{"compound": "Cs1 F3 Tl1", "space_group": "Fm-3m", "system": "+0.8% biaxial strain in the (110) plane", "method": "PET-OMAD-S (machine-learned potential)", "V/N [A^3/atom]": 21.8}
{"compound": "Pb5S4Se", "space_group": "I-4m2", "method": "PBEsol", "ΔHf [eV/atom]": -0.30}
{"compound": "Ir1 Mn2 Ni1", "space_group": "C2/m", "method": "PBE", "calculated electronic band gap [eV]": 0.00}
{"compound": "cubic PZO", "space_group": "Pm-3m", "method": "PBEsol", "calculated electronic band gap [eV]": 2.29}
{"compound": "Al1 C1 Hf1 Nb1", "space_group": "P-3m1", "system": "P-3m1 order with 17% unlike pairs", "method": "PW91", "remark": "doubtful: it includes the strain energy of another functional's geometry", "energy relative to the P-3m1 ordering with 0% unlike pairs [meV atom⁻¹]": -5.535}
{"compound": "MgInAlO4", "space_group": "Imma", "system": "-1.5% biaxial strain in the (001) plane", "method": "r2SCAN", "electron effective mass m* [m0]": 0.33}
{"compound": "Al4 As7 Ga4 Sb1", "space_group": "Pm", "method": "PBEsol", "calculated electronic band gap [eV]": 0.35}
{"compound": "chromium mononitride", "space_group": "P63mc", "experiment": "CrN (Fm-3m): formation enthalpy = -0.627 eV/atom (298 K)", "method": "SevenNet-l3i5 (machine-learned potential)", "ΔHf [eV/atom]": -0.58}
{"compound": "HfZr3SSe7", "space_group": "P3m1", "method": "GLLB-SC", "calculated smallest direct gap [eV]": 1.592}
{"compound": "Nb1 O8 Ti3", "space_group": "R-3m", "system": "at 2.5 GPa", "method": "PBEsol", "V/N [A^3/atom]": 9.3}
{"compound": "W3Ag", "space_group": "P2/m", "system": "+0.5% biaxial strain in the (001) plane", "method": "MACE-MPA-0 (machine-learned potential)", "V/N [A^3/atom]": 16.2}
{"compound": "Nb1 S2 Se2 W1", "space_group": "P3m1", "method": "r2SCAN", "remark": "doubtful: it includes the strain energy of another functional's geometry", "ΔHf [eV/atom]": -0.86}
{"compound": "P2 Ru1 W1", "space_group": "Pmn21", "system": "+4.5% shear strain between [100] and [001]", "method": "PET-OMat-S (machine-learned potential)", "total energy per atom referenced to zero strain [meV atom⁻¹]": 9.088, "shear stress τ [GPa]": 4.681}
{"compound": "ordered Mo0.5W0.5S2", "space_group": "P-6m2", "system": "+1% biaxial strain in the (0001) plane", "method": "PBE+D3(BJ)", "total energy per atom referenced to zero strain [meV atom⁻¹]": 2.906, "average in-plane stress (tensile positive) [GPa]": 2.829}
{"compound": "F1 H3 Na4", "space_group": "P4/mmm", "method": "BLYP+D3(BJ)", "calculated smallest direct gap [eV]": 5.278}
{"compound": "Cu1 La1", "space_group": "Pm-3m", "system": "on the lattice of LaAg", "method": "r2SCAN+rVV10", "mean density of states in a window of roughly ±0.2 eV centred on EF [states/eV per atom]": 0.811, "⟨vF⟩ [10⁵ m/s]": 5.358}